First-principles data

copper on the Ni sublattice at the Σ3 (111)[1-10] symmetric tilt grain boundary in NiAl with the CsCl structure, 1.76 solute atoms per nm² by DFT-r2SCAN -> shortest Cu-Ni distance 2.34 Å, shortest Cu-Al distance 2.41 Å, Bader charge of the Cu solute -1.55 e, expansion normal to the boundary, relative to the clean one 0.01 Å